Computed values

* Zn4HgCd3S8 (Pm), gold on the zinc site (site 1 of 4), site fraction 1/8: SevenNet-0 (machine-learned potential) substitution energy 1.80 eV